## trigonal intermetallic Mg₇In₄Sn in No. 164, neutral Mg vacancy (site 4 of 4), 48-atom cell, μ_i = μ_i(pure element)
HSE06 results
remark: doubtful: it includes the strain energy of another functional's geometry
formation energy: 0.96 eV

## trigonal ordered Hf₀.₂₅Zr₀.₇₅Zn₂ in No. 156, neutral Zr antisite on the Zn site (site 1 of 4), 36-atom cell, μ_i = μ_i(pure element)
r2SCAN+SOC results
formation energy: 0.66 eV

## Ti3Ru4Al in Pmmm, neutral Ru-on-Al antisite, 32-atom cell, from the pure elements
GGA-PBEsol results
formation energy: 2.45 eV

## palladinite (palladous oxide), neutral Pd vacancy, O-rich environment, 32 atoms per supercell
r2SCAN+D3(BJ)-ATM results
formation energy: 0.15 eV

## tetragonal intermetallic Pt₉Pd₂Au in No. 123, neutral Pd antisite on the Pt site (site 2 of 4), 24-atom cell, μ_i = μ_i(pure element)
r²SCAN results
formation energy: -0.06 eV

## Y4Sb3S in Cmmm, neutral Sb vacancy (site 1 of 2), 32-atom cell, from the pure elements
GGA-PBEsol results
formation energy: 3.16 eV

## monoclinic TaNb₇As₂P₆ in No. 8, neutral P vacancy (site 1 of 6), 32-atom cell, μ_i = μ_i(pure element)
HSE06 results
remark: doubtful: it includes the strain energy of another functional's geometry
formation energy: 4.76 eV

## hexagonal intermetallic AuCu₃ in No. 194, neutral Cu antisite on the Au site, Au-rich environment, 24 atoms per supercell
SCAN results
remark: doubtful: it includes the strain energy of another functional's geometry
formation energy: 0.72 eV

## rhombohedral intermetallic Mg₄Rh₃Ni in No. 166, neutral Rh vacancy (8-fold site), 32-atom cell, μ_i = μ_i(pure element)
AM05 results
remark: doubtful: it includes the strain energy of another functional's geometry
formation energy: 1.00 eV

## monoclinic niobium tungsten molybdenum selenide NbW₂MoSe₈ in No. 8, neutral Se vacancy (site 7 of 8), 24-atom cell, μ_i = μ_i(pure element)
optB88-vdW results
remark: doubtful: it includes the strain energy of another functional's geometry
formation energy: 2.26 eV

## rhombohedral mercury rhodium fluoride HgRhF₆ in No. 148, neutral Hg vacancy, 32-atom cell, μ_i = μ_i(pure element)
LDA results
remark: doubtful: it includes the strain energy of another functional's geometry
formation energy: 3.24 eV

## hexagonal titanium chromium silicide Ti₃Cr₂Si₃ in No. 193, neutral Si vacancy, 32-atom cell, μ_i = μ_i(pure element)
mBEEF results
remark: doubtful: it includes the strain energy of another functional's geometry
formation energy: 3.38 eV

## Cd2Hg3ZnS6 in P3m1, neutral Cd-on-Zn antisite, 48-atom cell, from the pure elements
vdW-DF-cx results
remark: doubtful: it includes the strain energy of another functional's geometry
formation energy: 0.06 eV

## tetragonal tantalum tungsten silicide Ta₂WSi₂ in No. 127, neutral Ta vacancy, 30-atom cell, μ_i = μ_i(pure element)
r²SCAN results
formation energy: 1.81 eV

## rhombohedral potassium magnesium cadmium arsenide KMg₂Cd₂As₃ in No. 166, neutral As vacancy (4-fold site), 32-atom cell, μ_i = μ_i(pure element)
PET-OMat-S (machine-learned potential) results
formation energy: 1.71 eV

## tetragonal lanthanum zinc tin germanide La₂Zn₄SnGe₃ in No. 115, neutral B at an interstitial site, 30-atom cell, μ_i = μ_i(pure element)
PET-OMat-S (machine-learned potential) results
formation energy: 1.63 eV

## TiSn3S5Se3 in P1, neutral Se vacancy (site 1 of 3), 24-atom cell, from the pure elements
rVV10 results
formation energy: 0.72 eV

## Ge4Si5C3 in P3m1, neutral Si vacancy (site 2 of 5), 48-atom cell, from the pure elements
HSE06 results
remark: doubtful: it includes the strain energy of another functional's geometry
formation energy: 3.48 eV

## monoclinic strontium scandium telluride SrSc₂Te₄ in No. 11, neutral Sr vacancy, 28-atom cell, μ_i = μ_i(pure element)
LDA results
remark: doubtful: it includes the strain energy of another functional's geometry
formation energy: 5.13 eV

## Al2PAs in R3m, neutral As-on-P antisite (site 4 of 4), 48-atom cell, from the pure elements
HSE06 results
remark: doubtful: it includes the strain energy of another functional's geometry
formation energy: 0.15 eV

## GaAl6PAs6 in R3m, neutral Al interstitial, 42-atom cell, from the pure elements
r²SCAN results
formation energy: 3.34 eV

## monoclinic Ta₄CN in No. 12, neutral Ta vacancy (next to 2 C and 1 N), 36-atom cell, μ_i = μ_i(pure element)
r²SCAN results
formation energy: 3.60 eV

## MgHfNi4 in F-43m, neutral H interstitial, 24-atom cell, from the pure elements
HSE06 results
remark: doubtful: it includes the strain energy of another functional's geometry
formation energy: 0.25 eV

## wattersite (CrHg₅O₆), neutral Hg vacancy (site 2 of 3), 24-atom cell, μ_i = μ_i(pure element)
WC results
formation energy: 1.40 eV

## hexagonal YAlCO in No. 186, neutral C vacancy, 32-atom cell, μ_i = μ_i(pure element)
GGA-PBEsol results
formation energy: 2.28 eV

## monoclinic hafnium zirconium niobium sulfide Hf₂ZrNbS₈ in No. 6, neutral S vacancy (site 5 of 8), 24-atom cell, μ_i = μ_i(pure element)
PET-OMAD-S (machine-learned potential) results
remark: doubtful: it includes the strain energy of another functional's geometry
formation energy: 3.22 eV

## orthorhombic yttrium iron germanide Y₄FeGe₈ in No. 25, neutral Ge self-interstitial, 26-atom cell, μ_i = μ_i(pure element)
r²SCAN results
formation energy: 0.78 eV

## orthorhombic intermetallic Pd₈InSn₂ in No. 71, neutral Pd antisite on the Sn site, 33-atom cell, μ_i = μ_i(pure element)
r²SCAN results
formation energy: 2.22 eV

## BaSrGa2Al2 in P4mm, neutral Ga vacancy (site 2 of 2), 24-atom cell, from the pure elements
r2SCAN+SOC results
formation energy: 2.07 eV

## rhombohedral beryllium cadmium zinc sulfide Be₃CdZn₃S₇ in No. 160, neutral S vacancy (site 6 of 7), 42-atom cell, μ_i = μ_i(pure element)
GGA-PBEsol results
formation energy: 1.19 eV

## tetragonal intermetallic MnNi₁₄Sn in No. 123, neutral O at an interstitial site, 32-atom cell, μ_i = μ_i(pure element)
SOGGA results
remark: doubtful: it includes the strain energy of another functional's geometry
formation energy: 0.74 eV

## hexagonal Zr₅Sb₃Se in No. 193, neutral Sb vacancy, 36-atom cell, μ_i = μ_i(pure element)
PET-OMAD-S (machine-learned potential) results
formation energy: 3.10 eV